Simulation summary

crystal & space group & system & functional & result \\
\hline
HfS$_{2}$Se$_{2}$Ta & P-3m1, No. 164 & Te on the Se site (Te$_\text{Se}$), sublattice concentration 1/8 & optPBE-vdW & N(E) within ~0.4 eV of E$_{F}$ 0.351 states/eV per atom \\
güggenite (Cu$_{2}$MgO$_{3}$) & - & - & r2SCAN & N(E) within ~0.4 eV of E$_{F}$ 0.369 states/eV per atom \\
CuNi$_{2}$Ti & P4/mmm, No. 123 & (110) surface plane, slab thickness = 10.7 Å & HSE06 & vacuum work function 4.6 eV \\
SnZr$_{2}$ & Pnma, No. 62 & (100) surface plane, slab thickness = 5.9 Å & r2SCAN & surface formation energy 1.5 J/m^2 \\